RbMg4Sb3 [P4/mmm], at 8 GPa by optB86b-vdW -> calculated band gap 0.17 eV